Simulation summary

BEEF-vdW predicts that Ge$_6$Se$_5$Te in No. 12 (at 2 GPa) has a cell volume per atom of 23.7 A^3/atom.